DFT results

| Crystal | Space group | Case | Method | Result | lab value |
|---|---|---|---|---|---|
| Al2WO6 | P4_2/mnm | - | r²SCAN | maximum directional lattice thermal conductivity at room temperature from the Boltzmann transport equation with r2SCAN 14.56 W/(m·K) | - |
| Li2Mg2Ge5O13 | P-1 | temperature: 300 | r²SCAN | maximum directional lattice thermal conductivity at room temperature from the Boltzmann transport equation with r2SCAN 1.48 W/(m·K); direction-averaged phonon thermal conductivity of the isotopically pure crystal at room temperature from the Boltzmann transport equation with r2SCAN 1.23 W/(m·K); 4-phonon to total scattering rate ratio for heat-carrying modes (phonon BTE, r2SCAN, 300 K) 31.0 %; thermal-conductivity-weighted median phonon mean free path at room temperature from r2SCAN BTE calculations 1.6 nm; lattice thermal conductivity along the a axis at room temperature from the Boltzmann transport equation with r2SCAN 1.37 W/(m·K); BTE-calculated b-direction phonon thermal conductivity κ_ph at room temperature in r2SCAN 0.93 W/(m·K) | - |
| BaRh2Si9 | C2/c | - | r²SCAN | maximum directional lattice thermal conductivity at room temperature from the Boltzmann transport equation with r2SCAN 7.19 W/(m·K) | - |
| CdAlAsSe | R3m | - | r2SCAN+rVV10 | maximum directional lattice thermal conductivity at room temperature from the Boltzmann transport equation with r2SCAN 12.53 W/(m·K) | - |
| β-germanium disulphide | P2_1/c | - | r2SCAN+rVV10 | maximum directional lattice thermal conductivity at room temperature from the Boltzmann transport equation with r2SCAN 1.69 W/(m·K) | - |
| Tb2MgTiO6 | P21/c | - | r²SCAN | maximum directional lattice thermal conductivity at room temperature from the Boltzmann transport equation with r2SCAN 5.62 W/(m·K) | - |
| painite (CaAl9ZrO15(BO3)) | - | - | r²SCAN | maximum directional lattice thermal conductivity at room temperature from the Boltzmann transport equation with r2SCAN 8.46 W/(m·K) | - |
| chalcopyrite CuGaTe2 | I-42d | temperature: 300 | r2SCAN+rVV10 | maximum directional lattice thermal conductivity at room temperature from the Boltzmann transport equation with r2SCAN 13.22 W/(m·K); direction-averaged phonon thermal conductivity of the isotopically pure crystal at room temperature from the Boltzmann transport equation with r2SCAN 13.47 W/(m·K); 4-phonon to total scattering rate ratio for heat-carrying modes (phonon BTE, r2SCAN, 300 K) 15.7 %; thermal-conductivity-weighted median phonon mean free path at room temperature from r2SCAN BTE calculations 199.9 nm; lattice thermal conductivity along the a axis at room temperature from the Boltzmann transport equation with r2SCAN 13.22 W/(m·K); BTE-calculated b-direction phonon thermal conductivity κ_ph at room temperature in r2SCAN 13.22 W/(m·K) | thermal conductivity 0.064 W/(cm K) (chalcopyrite) |
| KCuSe | P6_3/mmc | - | r2SCAN+rVV10 | maximum directional lattice thermal conductivity at room temperature from the Boltzmann transport equation with r2SCAN 4.05 W/(m·K) | - |
| CaAlSiO4F | C2/c | - | r²SCAN | maximum directional lattice thermal conductivity at room temperature from the Boltzmann transport equation with r2SCAN 9.38 W/(m·K) | - |
| Ga4SnSe7 | Pc | - | r2SCAN+rVV10 | maximum directional lattice thermal conductivity at room temperature from the Boltzmann transport equation with r2SCAN 0.89 W/(m·K) | - |
| LiNdCl4 | I41/a | - | r2SCAN+rVV10 | maximum directional lattice thermal conductivity at room temperature from the Boltzmann transport equation with r2SCAN 1.88 W/(m·K) | - |
| YZnAsO | P4/nmm | - | r²SCAN | maximum directional lattice thermal conductivity at room temperature from the Boltzmann transport equation with r2SCAN 6.56 W/(m·K) | - |
| PbPr2S4 | I-42d | - | r2SCAN+rVV10 | maximum directional lattice thermal conductivity at room temperature from the Boltzmann transport equation with r2SCAN 1.17 W/(m·K) | - |
| SrAlSiN3 | P2_1 | - | r²SCAN | maximum directional lattice thermal conductivity at room temperature from the Boltzmann transport equation with r2SCAN 19.33 W/(m·K) | - |
| BaSe2S | P2_1 | temperature: 300 | r2SCAN+rVV10 | maximum directional lattice thermal conductivity at room temperature from the Boltzmann transport equation with r2SCAN 1.66 W/(m·K); direction-averaged phonon thermal conductivity of the isotopically pure crystal at room temperature from the Boltzmann transport equation with r2SCAN 1.65 W/(m·K); 4-phonon to total scattering rate ratio for heat-carrying modes (phonon BTE, r2SCAN, 300 K) 6.3 %; thermal-conductivity-weighted median phonon mean free path at room temperature from r2SCAN BTE calculations 23.6 nm; lattice thermal conductivity along the a axis at room temperature from the Boltzmann transport equation with r2SCAN 1.66 W/(m·K); BTE-calculated b-direction phonon thermal conductivity κ_ph at room temperature in r2SCAN 1.62 W/(m·K) | - |